First-principles data

formula  symmetry  theory  result
Cr2Se2BrCl  Pmm2, no. 25  r2SCAN+rVV10  me*[010] 0.21 m₀; electron effective mass along a 8.2 m₀; me* along c 12 m₀
Ba2Sr3As4  P21/c, no. 14  r2SCAN+rVV10  me*[010] 0.58 m₀; electron effective mass at 12° from the c axis 0.96 m₀; effective electron mass at 12° to the a* axis 3.7 m₀
Na5HfAs3  P21/c, no. 14  r2SCAN  me*[010] 2.0 m₀; electron effective mass along a direction 17° from the reciprocal axis c* 24 m₀; me* (17° from [100]) 47 m₀
Tl2Cr2O7  P-1, no. 2  r2SCAN  effective electron mass at 13° to the a* axis 2.1 m₀; conduction-band effective mass at 13° from [011] 7.4 m₀; conduction-band effective mass at 15° from [01−1] 8.5 m₀
C34H18O20Sr5  P-1, no. 2  r2SCAN+rVV10  conduction-band effective mass at 2° from [110] 3.6 m₀; conduction-band effective mass at 13° from [101] 8.6 m₀
BaSm2Te4  Pnma, no. 62  r2SCAN+rVV10  me*[010] 0.25 m₀; me* along c 0.61 m₀; electron effective mass along a 1.1 m₀
Ba2AlWO6  I4/mmm, no. 139  r2SCAN+U  in-plane electron effective mass m*ab 1.6 m₀; me* along c 0.88 m₀
Cs2PtH4  P42/mnm, no. 136  r2SCAN  in-plane electron effective mass m*ab 1.5 m₀; me* along c 1.9 m₀
AgMnPO4  P-1, no. 2  r2SCAN+U  electron effective mass at 17° from the b axis 0.44 m₀; electron effective mass along a direction 17° from the reciprocal axis c* 0.60 m₀; me* (12° from [100]) 0.63 m₀
C28H22Ag2Cl2O8  P-1  r2SCAN+rVV10  conduction-band effective mass at 3° from [011] 3.3 m₀; me* (22° from [100]) 15 m₀; conduction-band effective mass at 17° from [11−1] 39 m₀
Cs2SrMgAs2  P-4m2, no. 115  r2SCAN+rVV10  in-plane electron effective mass m*ab 0.20 m₀; me* along c 0.29 m₀
CaPtH6  R-3m  r2SCAN  in-plane electron effective mass m*ab 0.44 m₀; me* along c 0.48 m₀
Na3Ti2O2(PO4)2F  Fmm2  r2SCAN  electron effective mass along a 2.7 m₀; me* along c 2.7 m₀
SrV2(P2O7)2  P-1, no. 2  r2SCAN+U  electron effective mass along a direction 42° from the reciprocal axis c* 12 m₀; effective electron mass at 20° to the a* axis 21 m₀
ZnC2O4  P21/c  r2SCAN  electron effective mass at 12° from the c axis 2.0 m₀; me*[010] 3.0 m₀; effective electron mass at 12° to the a* axis 6.5 m₀
TlYZnS3  Cmcm  r2SCAN  electron effective mass along a 0.58 m₀; me*[010] 1.0 m₀; me* along c 1.1 m₀
NaTiO(AsO4)  P21/c  r2SCAN  electron effective mass at 2° from the c axis 1.4 m₀; me*[010] 1.5 m₀; effective electron mass at 2° to the a* axis 2.6 m₀
MnCr2S4  C2/m, no. 12  r2SCAN  electron effective mass along a 3.2 m₀; me*[010] 3.5 m₀; effective mass of electrons along the ab-plane normal 5.3 m₀
Na2BaCrO4  I-42m, no. 121  r2SCAN+U  in-plane electron effective mass m*ab 4.1 m₀; me* along c 10 m₀
LiSc(IO3)4  P-1, no. 2  r2SCAN+rVV10  electron effective mass at 10° from the c axis 0.83 m₀; conduction-band effective mass 7° off the ac-plane normal 1.2 m₀; effective electron mass at 7° to the a* axis 1.8 m₀
Zn4SeS3  R3m, no. 160  r2SCAN  in-plane electron effective mass m*ab 0.19 m₀; me* along c 0.19 m₀
Mg2ZrS4  P4122  r2SCAN  in-plane electron effective mass m*ab 0.90 m₀; me* along c 0.71 m₀
Na3Ce2PuTe6  C2/m, no. 12  r2SCAN+rVV10  conduction-band effective mass at 5° from [101] 7.6 m₀; me*[010] 18 m₀; conduction-band effective mass at 6° from [10−1] 44 m₀
LiGaH4  Cmcm, no. 63  r2SCAN  me* along c 0.45 m₀; me*[010] 0.52 m₀; electron effective mass along a 1.2 m₀
K3IrF8  I4/mmm, no. 139  r2SCAN  in-plane electron effective mass m*ab 19 m₀; me* along c 44 m₀
Li3CuNp2S6  C2/m, no. 12  r2SCAN  me*[010] 7.8 m₀; electron effective mass along a 8.5 m₀
RbLaCdO3  P21/m  r2SCAN  conduction-band effective mass at 25° from [101] 0.54 m₀; me*[010] 0.71 m₀; conduction-band effective mass at 6° from [10−1] 0.72 m₀
Li2YScTe4  P2/m  r2SCAN+rVV10  me*[010] 0.45 m₀; effective electron mass at 8° to the a* axis 0.52 m₀; electron effective mass at 8° from the c axis 0.76 m₀
K3NaAg2P2  Pm, no. 6  r2SCAN+rVV10  me*[010] 0.17 m₀; conduction-band effective mass at 8° from [10−1] 0.67 m₀; conduction-band effective mass at 9° from [101] 0.79 m₀
CsNaCeO3  P21/m, no. 11  r2SCAN  me*[010] 18 m₀
CsNaAl2Cl8  R-3, no. 148  r2SCAN+rVV10  in-plane electron effective mass m*ab 0.43 m₀; me* along c 0.46 m₀
Eu3SbO7  Cmcm  r2SCAN  electron effective mass along a 7.0 m₀; me* along c 23 m₀